a-Al2O3/a-SiO2 interface with a nearby oxygen vacancy, 2.6 Å into the amorphous Al2O3 from interface 1, at a site bonded to 3 Al by HSE06 hybrid DFT (remark: one site in one model) → total spin magnetisation in charge state +1 1 μB, d(Al–Al), shortest across the vacancy in the +1 charge state 3.08 Å, largest local magnetic moment by Hirshfeld analysis, on Al, charge state +1 0.56 μB
N-vacancy defect near the interface between Si4O5N2 and Si(001), 0.6 Å into the Si from interface 1, at a site bonded to 3 Si by HSE06 hybrid DFT (remark: one site in one model) → total spin magnetisation in charge state -1 0.00 μB, d(Si–Si), shortest across the vacancy in the -1 charge state 2.32 Å
interstitial H near the interface of Si0.5Ge0.5 strained to Si(001), 6.8 Å into the Si from interface 1, bonded to 2 Si at charge +1, bonded to 1 Si at charge -1 by HSE06 hybrid DFT (remark: one site in one model) → total spin magnetisation in charge state +1 0.00 μB, distance from the H atom to its nearest bonded neighbor, Si, in the +1 charge state 1.585 Å, partial charge of the hydrogen atom from intrinsic atomic orbitals, charge state +1 -0.14 e
one Ar atom on free-standing graphene with a ten-atom hole (two fused rings) whose 8 rim atoms each carry one H, in its physisorption well by r2SCAN+rVV10 → total magnetic moment 0.00 μB